Simulation summary

| Compound | Symmetry | System | Method | Lowest Γ-point phonon frequency excluding acoustic modes (imaginary reported as negative) [cm⁻¹] |
|---|---|---|---|---|
| HfSiO4 (hafnium(IV) silicate) | F-43m | - | MACE-MPA-0 (machine-learned potential) | 31.48 |
| Ga4Te3S | P3m1 | (0001)-plane biaxial strain: -2% | PET-OMat-S+D3(BJ) (machine-learned potential) | 18.52 |